Simulation summary

When a C dangling bond (backed by three C, a C on a Si site of the top layer) near the interface of SiO2 on the polar faces of 4H-SiC (model 4) (0.9 Å into the 4H-SiC from interface 1, the Si face, (0001), of 4H-SiC against SiO2, total charge 0, reaction: C-H → bare C + H on a nearby anion) is calculated with DFT-HSE06 (remark: one path at one site in one model; the products have a lower arrangement; this method missed its lab check), the reverse energy barrier is 0.13 eV and the ΔE = E_final − E_initial is 3.94 eV.
We ran HSE06 on r²SCAN+rVV10 geometries on the 180° domain wall on (21-30) in wurtzite MgSe (an IDB* with a kink every 2½ cells, whose step moves those kinks) (remark: not checked against measurements) and found that its σDW is 79.7 mJ/m² and its energy barrier for domain-wall motion by one step, per unit area is 61.1 mJ/m².
We ran DFT-r2SCAN on a Zn atom (bonded to 4 O; 3.08 Å from the defect) at interstitial H (charge -1; as a hydroxyl; nearest metals Zn at 2.4 Å, Zn at 2.5 Å, Zn at 2.6 Å, In at 2.8 Å and Zn at 3.1 Å) in amorphous In-Ga-Zn oxide (In:Ga:Zn = 1:1:2) (remark: not checked against measurements; a learned potential made the glass; it may ionize in a larger cell; metals trap two of the electrons, and in HSE06 such forms are almost never as stable as charge +1; without the cell's charged background, about 0.2 eV higher per unit of positive charge; with the core hole its sign may differ) and found that its initial-state Zn 1s core-level binding energy shift relative to the Zn average in the defect-free film is -0.07 eV and its initial-state Zn 1s core-level shift (CLS) from the same atom's binding energy in the pristine structure is -0.04 eV.
When gaseous Ta(NtBu)Br2 (name: dibromo(tert-butylimido)tantalum) is calculated with r²SCAN-D4//ωB97X-D3(BJ) (remark: not checked against measurements; a ground state's spin is unsure), the AEA is 1.43 eV and the vertical detachment energy of the anion is 1.48 eV.